At the LDA level, Ni4Mn3Cu (Fmm2) (remark: doubtful: it includes the strain energy of another functional's geometry) shows a mixing energy relative to NiCu and NiMn in the Pmmn structure of 264.5 meV atom⁻¹.